DFT results

K3Nb2BiO9 (P-3m1) by LAK (remark: doubtful) -> orientationally averaged effective hole mass (harmonic average) 1.453 mₑ
tetragonal ScIrPtSn intermetallic (I-4m2) by LDA -> density of states N(E) averaged over approximately E_F ± 0.2 eV 0.259 states/eV per atom, mean carrier speed at the Fermi energy 3.155 10⁵ m/s
orthorhombic ReRh2 intermetallic (Cmcm), at 7.5 GPa by GGA-PBEsol -> lowest Γ-point phonon frequency excluding acoustic modes (imaginary reported as negative) 108.7 cm-1
tetragonal Hf2GeN4 (I-42d), +1.2% uniaxial strain along [001] by GGA-PBEsol -> calculated band-gap energy 1.6 eV
MgCd2SSe2 (Immm) by LAK -> orientationally averaged effective hole mass (harmonic average) 0.539 mₑ
tetragonal lanthanum nickel oxide LaNiO2 (P4/mmm), -2.4% biaxial strain in the (001) plane by HSEsol -> magnetic moment per atom 0.2 μB per atom
cubic lithium palladium antimonide Li2PdSb (F-43m) by LDA -> density of states N(E) averaged over approximately E_F ± 0.2 eV 0.299 states/eV per atom, mean carrier speed at the Fermi energy 8.313 10⁵ m/s
monoclinic hafnium oxide HfO2 (C2/m), on the lattice of TiO2 by r2SCANh -> calculated band-gap energy 6.1 eV [expt.: unstrained HfO2 (monoclinic, P21/c): band gap = 5.7 eV]
monoclinic Ca2FeCo3Si2P2 (C2), +1.2% biaxial strain in the (001) plane by mTASK -> density of states N(E) averaged over approximately E_F ± 0.2 eV 0.409 states/eV per atom
Ba2ScZrO6 (Fm-3m) by r²SCAN -> Poisson's ratio from the Hill-averaged bulk and shear moduli 0.263, longitudinal wave velocity of the polycrystalline aggregate 6.617 km/s, polycrystalline transverse sound velocity 3.753 km/s, Debye temperature from elastic constants 505.9 K
tetragonal Ga4GeSb2Te (I-42m) by r²SCAN -> formation energy -0.2 eV atom⁻¹
orthorhombic VRh intermetallic (Cmmm), +4.5% biaxial strain in the (100) plane by MS2 -> calculated band-gap energy 0.0 eV